DFT results

Se replacing Ru at the coherent twin interface with (10-11) twin plane in Ru (P6_3/mmc) was studied in r²SCAN, where its Bader charge of Se on the tighter site in the fault plane equals -0.37 e, its d_NN(Se), tighter site in the fault plane equals 2.515 angstrom, its Bader charge on Se in the bulk-like region far from the fault equals -0.34 e, its shortest bond length of Se in the bulk-like region away from the fault equals 2.667 angstrom and its relaxation volume at a bulk-like site far from the fault plane equals 2.6 Å3.